First-principles data

We ran r2SCAN ΔSCF on r2SCAN+rVV10 geometries on a surface Al atom (bonded to 2 F and 3 O; 1.6 Å below the adsorbate-free surface's top heavy atom; one of 2 alike) beside reacted BCl3 (split into BCl2 (on O) and Cl (on Al)) on amorphous Al<sub>2</sub>O<sub>3</sub> surface at a coverage of 7.2 F atoms per nm² (adsorbed at an areal density of 0.90/nm²) (remark: its lab check passed, but had no case like this; one small patch, and a learned potential made the glass; the surface is metastable, as it has a lower form; other products may be lower) and found that its Al 2p3/2 binding energy shift relative to the substrate peak is 0.80 eV, its initial-state contribution to the Al 2p3/2 core-level shift relative to the substrate peak is 0.52 eV and its final-state relaxation term in BE(Al 2p3/2) − BE(substrate Al 2p3/2) is 0.28 eV.